Crystal	Symmetry	Case	Functional	Remark	Result
aqueous conversion of [WO(OH)4(H2O)]⁻ (octahedral, doublet) to [WO(OH)4]⁻ (square pyramidal, doublet)	-	balancing H2O in the liquid state	ωB97M-V/SMD//B3LYP-D4 with 12 explicit outer waters and a learned potential's vibrations	not checked against measurements; unsure by about 10 kJ/mol	standard-state Gibbs free energy change (25 °C) 5.0 kJ mol⁻¹
low-density amorphous structure of InGaZnO$_{4}$ at 4.75 grams per cubic centimetre	-	Zn atom (bonded to 5 O at 1.94 to 2.18 Å), defect-free, melt-quenched sample 3	r²SCAN	such values missed their lab check; a learned potential made the glass; the sign means little, as η is near 1	⁶⁷Zn quadrupolar coupling constant C_Q 8.9 MHz; electric-field-gradient (EFG) asymmetry η 0.96
an adlayer of C6H6 on Al-terminated Al3Ti(110)	-	1.87 nm² cell	rev-vdW-DF2	-	work function at an adsorbate density of 0.5 nm⁻² 4.08 eV; mean Bader charge per adsorbate at 0.5 per nm² -0.04 e; work function at an adsorbate density of 1.1 nm⁻² 3.95 eV; mean Bader charge per adsorbate at 1.1 per nm² -0.05 e; work function at an adsorbate density of 1.6 nm⁻² 3.87 eV; mean Bader charge per adsorbate at 1.6 per nm² -0.05 e
monoclinic HfO2	P21/c	Mg on Hf's site, charge -1, spin 1/2, about C1 symmetry, nucleus: O with 3 Hf at 2.03 to 2.16 Å, 2.82 Å from the atom with the most spin	PBEsol on HSE06 geometries	this charge is never the stable one	isotropic ¹⁷O hyperfine constant A$_{iso}$ -4.25 MHz; ¹⁷O axial hyperfine parameter b with A∥ = a + 2b -9.67 MHz; electric quadrupole interaction constant eQV_zz/h of O-17 -1.08 MHz; ∫(ρ↑ − ρ↓) dV over the atom's Voronoi cell 0.061 electrons
Al on Mo's site in free-standing monolayer 2H-MoS2	-	-	rev-vdW-DF2	not checked against measurements	formation energy in the neutral charge state with chemical potentials from fcc Al and bcc Mo 3.29 eV
clean TiN(100)	-	reaction Ru(EtCp)2 → C14H17Ru* + H* (by C-H scission, on the surface's metal atoms; Ru(EtCp)2 = bis(ethylcyclopentadienyl)ruthenium) at a full inhibitor layer of ethanol (bound by EtOH → C2H5O* + ½ H2; 6.7 per nm²), A = 1.78 nm², P = 10 Pa	transition-state theory on optB88-vdW//r2SCAN+rVV10	not checked against measurements; no saddle was found; the products lie above the transition state; with estimated vibrations	log10 of the reactive uptake coefficient at 250 °C -21.5
acetic acid adsorbed on Ru(0001), with a quarter layer of O in hcp hollows (2×2)	-	coverage 0.99 × 10¹⁴ cm⁻², molecular state	r2SCAN+rVV10	not checked against measurements	E$_{slab}$+ads − E$_{slab}$ − E$_{ads}$,free -1.38 eV
borosilicate glass with four B to 15 Si	-	-	r2SCAN+rVV10	the glass is a bond-switching model	density (ρ) 2.11 g/cm^3
AlN(10-10), with one OH on each top Al and one H on each top N, after adsorbing 2.2 HF per nm²	-	reaction HF(g) → HF(surface, split or whole), 0.93 nm² cell	rev-vdW-DF2//r2SCAN+rVV10	not checked against measurements; a rebuilt layer, which a real surface needn't reach; the starting surface has a lower form	mean energy of reaction for building up this coverage from zero -2.03 eV; mean ΔE$_{rxn}$ from 1.1 nm⁻² up to this coverage -1.69 eV
amorphous oxide with a metal composition of In:Ga:Zn = 2:1:1	-	O atom (bonded to 2 In and 1 Ga; to 3 In and 1 Ga without the defect; 3.40 Å from the defect) at an O vacancy holding two H (charge +2; as one H on metal and a hydroxyl; the missing O was bonded to 2 Ga and 1 Zn; nearest metals Ga at 1.8 Å, Ga at 1.9 Å, Zn at 2.1 Å, Ga at 2.5 Å and Ga at 3.7 Å)	r²SCAN	such values missed their lab check; a learned potential made the glass	¹⁷O quadrupole coupling constant (C_Q) -4.15 MHz; electric-field-gradient (EFG) asymmetry η 0.72
bare molybdenum(110)	-	MoCl5 adsorbed on a full inhibitor layer of butanoic acid (bound by nPrCOOH → C4H7O* + O* + ½ H2; 3.9 per nm²), in-plane cell area 1.54 nm²	transition-state theory on rev-vdW-DF2//r2SCAN+rVV10	not checked against measurements; the adsorbed precursor is ionized, so this holds only at about one per cell; with estimated vibrations	Arrhenius activation energy E$_{a}$,des for desorption of the intact molecule, T = 400 °C 0.86 eV; decadic logarithm of the molecular desorption rate constant in s⁻¹ at 250 °C 8.5; decadic logarithm of the molecular desorption rate constant in s⁻¹ at 400 °C 10.4; decadic logarithm of the molecular desorption rate constant in s⁻¹ at 550 °C 11.6
freestanding Hf$_{0.5}$Zr$_{0.5}$O$_{2}$ membrane with (011) faces and 8 cation layers, derived from the polar oIII polymorph (Pca2_1)	-	polar axis c, Hf and Zr in alternate planes, at -3% biaxial strain, with 1 × (OH⁻ added on the positive face and H⁺ added on the negative face) per 35 Å² cell	r2SCAN+rVV10	not checked against measurements	bond length averaged over cation layer 1 counting inward from the face toward which the polarization points 2.069 angstrom; bond length averaged over cation layer 2 counting inward from the face toward which the polarization points 2.103 angstrom; bond length averaged over cation layer 3 counting inward from the face toward which the polarization points 2.124 angstrom; bond length averaged over cation layer 4 counting inward from the face toward which the polarization points 2.119 angstrom; bond length averaged over cation layer 5 counting inward from the face toward which the polarization points 2.121 angstrom; bond length averaged over cation layer 6 counting inward from the face toward which the polarization points 2.119 angstrom
bare W(110)	-	reaction HfCp(NMe2)3 → C11H22HfN3* + H* (by C-H scission; HfCp(NMe2)3 = (cyclopentadienyl)tris(dimethylamido)hafnium) at a full inhibitor layer of pyrrole (bound by pyrrole → C4H4N* + ½ H2; 4.7 per nm²), 1.48 nm² cell, gas at 10 Pa	transition-state theory on rev-vdW-DF2//r2SCAN+rVV10	not checked against measurements; a product has no bond to the surface, and might desorb; assumes that the H is carried off; with estimated vibrations	log10 of the net rate per site in s⁻¹ at 150 °C, ignoring competing reactions -17.3; log10 of the net rate per site in s⁻¹ at 250 °C, ignoring competing reactions -15.4; log10 of the net rate per site in s⁻¹ at 350 °C, ignoring competing reactions -14.0
a-SiO$_{2}$ functionalized with OH at 4.1 groups/nm²	-	Si atom (in Cl3Si2; bonded to 3 Cl and Si) of the adsorbed product of the step O-H* + (O)2Si(SiCl3)Cl* → (O)3Si(SiCl3)* + HCl (earlier: Si2Cl6 binds at O-H and loses Cl as HCl, then the grafted group loses Cl as HCl to another O-H; SiCl3 = trichlorosilyl), coverage 0.69 × 10¹⁴ cm⁻²	r2SCAN ΔSCF on r2SCAN+rVV10 geometries	its lab check passed, but had no case like this; one small patch, and a learned potential made the glass; the surface is metastable, as it has a lower form; the product may have lower forms	Si 2p3/2 BE (vs. E$_{vac}$ of the adsorbate-free surface, one-point calibration to experiment) 108.56 eV; binding energy offset of the silicon 2p3/2 photoemission peak from the substrate's own peak -0.30 eV; initial-state part of BE(Si 2p3/2) − BE(substrate Si 2p3/2) 0.26 eV; final-state contribution to the Si 2p3/2 core-level shift relative to the substrate peak -0.56 eV
Si:HfO$_{2}$, tetragonal P42/nmc, 6.25% cation-site substitution, dopants ordered into adjacent cation planes in turn perpendicular to the polar-phase c axis	-	Hf$_{30}$Si$_{2}$O$_{64}$ cell at its equilibrium lattice parameters	r2SCAN+rVV10	the tetragonal cell is distorted, and is tetragonal only on average	effective coordination number of Si 4.0; mean bond distance of Si to its bonded neighbours 1.663 angstrom; effective coordination number of Hf 6.5; mean bond distance of Hf to its bonded neighbours 2.127 angstrom; effective coordination number of O 3.0; mean bond distance of O to its bonded neighbours 2.066 angstrom
freestanding ZrO$_{2}$ membrane with (001) faces and 8 cation layers, derived from the polar oIII polymorph (Pca2_1)	-	polar axis: c, supercell: 1×2, negative-to-positive face transfer: 1 O²⁻ per 53 Å²	r2SCAN+rVV10	not checked against measurements	bond length averaged over cation layer 1 counting inward from the face toward which the polarization points 2.051 angstrom; bond length averaged over cation layer 2 counting inward from the face toward which the polarization points 2.139 angstrom; bond length averaged over cation layer 3 counting inward from the face toward which the polarization points 2.155 angstrom; bond length averaged over cation layer 4 counting inward from the face toward which the polarization points 2.149 angstrom; bond length averaged over cation layer 5 counting inward from the face toward which the polarization points 2.149 angstrom; bond length averaged over cation layer 6 counting inward from the face toward which the polarization points 2.148 angstrom